Computed values

compound & system & functional & remark & solution energy (taking up rock-salt BaO and giving off monoclinic HfO2) [eV per Ba] \\
\hline
vacuum-separated HfO₂ (001) slab containing 6 cation planes and constructed from the non-centrosymmetric orthorhombic structure (space group Pca2_1) & bulk polarization along c, 1×2 supercell (52 Å²) containing 1 Ba in place of Hf in the central layers and 1 O vacancy, with 2 OH⁻ bound to the positive termination and as many H⁺ to the negative & r2SCAN on r2SCAN+rVV10 geometries & not checked against measurements; the doped film is only metastable; includes a lasting rearrangement of the host & 0.581 \\